Calculated properties

At the r²SCAN+rVV10 level, Sr2GeS4 [P21/m] shows a conduction-band effective mass along b of 0.64 m_e, an effective mass of electrons at an angle of 3° to the crystallographic c axis of 0.86 m_e and a conduction-band effective mass 3° off the bc-plane normal of 3.1 m_e.
At the r2SCAN meta-GGA level, AlOF [P21/c] shows an electron effective mass me* at 7° to [101] of 0.46 m_e, a conduction-band effective mass along b of 0.47 m_e and an electron effective mass me* at 6° to [10−1] of 0.48 m_e.
According to r2SCAN meta-GGA, GdInTeO6 [P312] has a me* in the ab plane of 0.40 m_e and an effective electron mass in the c direction of 0.44 m_e.
At the r2SCAN meta-GGA level, YVIr2Sb2 [Pmn21] shows an electron effective mass along the a axis of 0.89 m_e, an effective electron mass in the c direction of 1.1 m_e and a conduction-band effective mass along b of 8.8 m_e.
At the r²SCAN+rVV10 level, CsRbHBr3 [Cmcm] shows an effective electron mass in the c direction of 0.36 m_e, an electron effective mass along the a axis of 0.44 m_e and a conduction-band effective mass along b of 0.47 m_e.
At the r2SCAN meta-GGA level, RuAs4 [P-1] shows a conduction-band effective mass 18° off the bc-plane normal of 0.34 m_e, an electron effective mass me* at 12° to [11−1] of 0.53 m_e and an electron effective mass me* at 19° to [1−1−1] of 0.76 m_e.
According to r2SCAN meta-GGA, Na2HoIO6 [P21/c] has an electron effective mass at 3° from the normal to the ab plane of 0.66 m_e, a conduction-band effective mass along b of 0.70 m_e and an effective electron mass at 3° to the a direction of 0.77 m_e.
At the r²SCAN+rVV10 level, Y(SH)2Cl [P21/m] shows a conduction-band effective mass along b of 0.46 m_e, an effective mass of electrons at an angle of 19° to the crystallographic c axis of 1.1 m_e and a conduction-band effective mass 19° off the bc-plane normal of 1.6 m_e.
According to r2SCAN meta-GGA, RbAgO2 [Cmcm] has an effective electron mass in the c direction of 0.66 m_e, a conduction-band effective mass along b of 3.6 m_e and an electron effective mass along the a axis of 5.5 m_e.
According to r2SCAN meta-GGA, K3Tl3PbO8 [R-3m] has a me* in the ab plane of 0.32 m_e and an effective electron mass in the c direction of 0.50 m_e.
According to r2SCAN meta-GGA, TaNbIr2Ge2 [Pm] has an effective mass of electrons along the ab-plane normal of 0.25 m_e, a conduction-band effective mass along b of 0.34 m_e and an electron effective mass along the a axis of 0.34 m_e.
At the r²SCAN+rVV10 level, C8H6N6O5 [P-1] shows an electron effective mass me* at 9° to [101] of 3.0 m_e, a conduction-band effective mass 25° off the bc-plane normal of 6.5 m_e and an electron effective mass at 10° from the normal to the ac plane of 13 m_e.